Simulation summary

compound; symmetry; method; remark; formation energy [eV per atom]
TiPtSi; P-62m; rev-vdW-DF2; -; -0.95
SnBiO₂I; I4mm; HSE06; doubtful: it includes the strain energy of another functional's geometry; -1.09
HfV₂Al₂In₂; Imm2; LDA; doubtful: it includes the strain energy of another functional's geometry; -0.11
AlSiS₃; P3̄1m; SevenNet-0 (machine-learned potential); -; -0.76